DFT results

pristine W(110) compared with an amorphous Si₃N₄ surface carrying 4.3 NH₂ and 4.3 NH groups per nm², initial uptake of tetrakis(dimethylamido)molybdenum after the inhibitor acetic acid (100 Pa; a layer with a one-molecule gap in each cell wherever it stays), precursor partial pressure 10 Pa; transition-state theory on rev-vdW-DF2//r2SCAN+rVV10 (no better than guessing on published processes) (remark: this method missed its lab check on sticking probabilities; first steps on ideal surfaces, not a film's selectivity; one patch of a glass that a learned potential made; the reference surface relaxed to a lower form; the slab has a lower form; this approach missed its lab check on selectivity; uptake on Si3N4 may be too low; uptake on W(110) is rough); log10 uptake rate on W(110) minus log10 uptake rate on Si₃N₄ at 150 °C -11.1; log10 uptake rate on W(110) minus log10 uptake rate on Si₃N₄ at 250 °C -9.2; log10 uptake rate on W(110) minus log10 uptake rate on Si₃N₄ at 350 °C -7.9